First-principles data

BH₃ adsorbate on a clean TiO₂(101) substrate (anatase phase), coverage 0.86 × 10¹⁴ cm⁻², molecular state | r2SCAN+rVV10 | length of the shortest adsorbate-to-surface H-Ti bond 1.89 Å | length of the shortest adsorbate-to-surface B-O bond 1.49 Å | largest Δr(B–H) upon adsorption 0.110 Å
atomic hydrogen adsorbed on TiN(100) exposing both N and Ti atoms | rev-vdW-DF2 | d(H_ads–Ti_surf), shortest 1.77 Å
SiHMe3 adsorbed on bare C54-TiSi2(001), coverage 0.64 × 10¹⁴ cm⁻², molecular state | optB88-vdW (remark: the thin slab distorts; the surface is metastable, as it has a lower form; at best metastable, as a reacted form is lower in r2SCAN+rVV10) | length of the shortest adsorbate-to-surface H-Ti bond 1.94 Å
H2 adsorbed on bare Ti(0001), coverage 0.84 per nm², intact | RPBE (remark: the slab's magnetism is unchecked; at best metastable, as a reacted form is lower in r2SCAN+rVV10) | length of the shortest adsorbate-to-surface H-Ti bond 2.01 Å